Task: estimate the HSE06 ΔSCF on r2SCAN+rVV10 geometries result for a surface Zr atom (bonded to 6 O, and to S of the adsorbate; 1.1 Å below the adsorbate-free surface's top heavy atom) beside intact adsorbed BuSH on clean monoclinic ZrO2(-111) slab (surface coverage 0.75 nm⁻²) (remark: its lab check passed, but had no case like this; its calibration, in a metal, may not carry over; at best metastable, as a reacted form is lower; less sure for a transition metal in a compound).
Answer: E_B(Zr 3d5/2) (adsorbate-free surface E_vac = 0, calibrated to one experimental line) 186.85 eV